DFT results

[GGA-PBEsol] Cu7Co5 [Cmmm] (remark: without LO-TO splitting): highest Γ-point phonon frequency = 283 cm-1
[SevenNet-0+D3(BJ) (machine-learned potential)] PbP2O6F2 [P-3] (remark: doubtful: it relaxed to a cell whose proportions differ from the given one's by over 8%; without LO-TO splitting): highest Γ-point phonon frequency = 979 cm-1
[MACE-MPA-0 (machine-learned potential)] Cd5MgS5Te [P3m1] (remark: without LO-TO splitting): highest Γ-point phonon frequency = 320 cm-1
[MACE-MPA-0 (machine-learned potential)] NbNaSe2 [P-6m2] (remark: without LO-TO splitting): highest Γ-point phonon frequency = 278 cm-1
[PET-OMat-S+D3(BJ) (machine-learned potential)] RbLiSe [P4/nmm] (remark: without LO-TO splitting): highest Γ-point phonon frequency = 358 cm-1
[GGA-PBEsol] Al3GaSb4 [P-43m] (remark: without LO-TO splitting): highest Γ-point phonon frequency = 327 cm-1
[PET-MAD-S 1.6 (machine-learned potential)] InSeS [P21/c] (remark: without LO-TO splitting): highest Γ-point phonon frequency = 342 cm-1
[r2SCAN+D3(BJ)] C2N2O3 [Pnma] (remark: without LO-TO splitting): highest Γ-point phonon frequency = 2267 cm-1
[GGA-PBEsol] Pb3SSeTe [P3m1] (remark: without LO-TO splitting): highest Γ-point phonon frequency = 189 cm-1
[PET-OMat-S (machine-learned potential)] Tl5Ti4Sc [P4/mmm] (remark: without LO-TO splitting): highest Γ-point phonon frequency = 206 cm-1
[GGA-PBEsol] Nb3MoC4 [I4/mmm] (remark: without LO-TO splitting): highest Γ-point phonon frequency = 624 cm-1
[GGA-PBEsol] GaNiPtCu [P4/nmm] (remark: without LO-TO splitting): highest Γ-point phonon frequency = 243 cm-1